Calculated properties

silver thioaluminate (AgAlS2) (R-3m), (11-20) surface, 12.3 Å thick layer / HSEsol (remark: doubtful: it includes the strain energy of another functional's geometry) / surface energy: 0.5 J/m²
LaScPt2Zn (I-4m2), (100) surface, 8.1 Å thick layer / r2SCAN+rVV10 (remark: doubtful: it includes the strain energy of another functional's geometry) / surface energy: 1.4 J/m²
Sr2CdAs2 (Cmc21), (100) surface, 6.6 Å thick layer / r2SCAN+D3(BJ)-ATM / surface energy: 1.1 J/m²
RaCoN3 (C2/m), (010) surface, 6.7 Å thick layer / r2SCAN / surface energy: 0.5 J/m²
Mo2Si3C5 (Imm2), (010) surface, 7.6 Å film / PBEsol / surface energy: 1.4 J/m²
dicobalt nitride (Co2N) (Pnnm), (100) surface, 8.4 Å thick layer / r2SCAN (remark: doubtful: it includes the strain energy of another functional's geometry) / surface energy: 2.2 J/m²
In3PSb2 (Cm), (010) surface, 6.7 Å thick layer / optPBE-vdW (remark: doubtful: it includes the strain energy of another functional's geometry) / surface energy: 0.5 J/m²
MoCu4 (I4/mmm), (110) surface, 7.2 Å thick layer / r2SCAN / surface energy: 2.0 J/m²
SrTiO3 (R-3), (11-20) surface, 8.0 Å film / MACE-MPA-0 (machine-learned potential) / surface energy: 0.6 J/m²
LaRhNiP2 (P4/nmm), (100) surface, 10.2 Å thick layer / HSE06 (remark: doubtful: it includes the strain energy of another functional's geometry) / surface energy: 1.1 J/m²
laurionite-type SrHOI, (110) surface, 9.2 Å thick layer / vdW-DF-cx (remark: doubtful: it includes the strain energy of another functional's geometry) / surface energy: 0.6 J/m²
MgLa2Co2 (Immm), (010) surface, 11.4 Å thick layer / MACE-MPA-0 (machine-learned potential) / surface energy: 0.8 J/m²
Hf4AlC2Se (P-6m2), (11-20) surface, 8.3 Å thick layer / HISS (remark: doubtful: it includes the strain energy of another functional's geometry) / surface energy: 2.4 J/m²
Ni6GaAl5 (Cmmm), (010) surface, 6.1 Å film / HSE06 (remark: doubtful: it includes the strain energy of another functional's geometry) / surface energy: 1.7 J/m²
Zr4RhGa (I422), (100) surface, 16.6 Å film / PBEsol / surface energy: 2.0 J/m²
Zr2O (P-3m1), (11-20) surface, 6.5 Å film / HSE12 (remark: doubtful: it includes the strain energy of another functional's geometry) / surface energy: 2.0 J/m²
Mg4Pt2PdAg (R-3m), (11-20) surface, 4.5 Å thick layer / r2SCAN / surface energy: 1.1 J/m²
Ir4Rh4Ni (I4/mmm), (110) surface, 11.3 Å thick layer / PET-OMat-S (machine-learned potential) / surface energy: 2.5 J/m²
SrMgLaIn (P4mm), (110) surface, 8.4 Å thick layer / r2SCAN / surface energy: 0.7 J/m²
TaRh2 (I41/amd), (101) surface, 7.6 Å thick layer / r2SCAN / surface energy: 2.9 J/m²
CaPtZn2 (R3m), (11-20) surface, 6.5 Å film / PBEsol / surface energy: 1.1 J/m²
LiSrP (P63/mmc), (11-20) surface, 6.5 Å film / HSE06 / surface energy: 1.0 J/m²
CaZnAs (C2/m), (010) surface, 4.2 Å film / HSE06 / surface energy: 0.7 J/m²
AgNiO2 (C2/m), (100) surface, 10.4 Å film / r2SCAN+rVV10 (remark: doubtful: it includes the strain energy of another functional's geometry) / surface energy: 0.2 J/m²
InBiO4 (Cmmm), (010) surface, 10.6 Å film / r2SCAN / surface energy: 0.7 J/m²
PbTe2 (Pnnm), (001) surface, 11.8 Å thick layer / HISS+SOC (remark: doubtful: it includes the strain energy of another functional's geometry) / surface energy: 0.2 J/m²
Co2AuCu3Sn6 (P312), (11-20) surface, 3.5 Å thick layer / AM05 (remark: doubtful: it includes the strain energy of another functional's geometry) / surface energy: 1.0 J/m²
TaPd2Cu (P4/mmm), (110) surface, 8.0 Å thick layer / rMS-RPBEl (remark: doubtful: it includes the strain energy of another functional's geometry) / surface energy: 2.0 J/m²
WVO4 (I41md), (110) surface, 7.1 Å thick layer / PBEsol / surface energy: 1.3 J/m²
RbAgInCl6 (C2), (100) surface, 10.4 Å film / PET-OMat-S (machine-learned potential) / surface energy: 0.1 J/m²
Ti2Au (I4/mmm), (001) surface, 5.6 Å thick layer / PBEsol / surface energy: 2.9 J/m²
PdBiAs (P213), (001) surface, 6.3 Å film / HSE06 (remark: doubtful: it includes the strain energy of another functional's geometry) / surface energy: 0.5 J/m²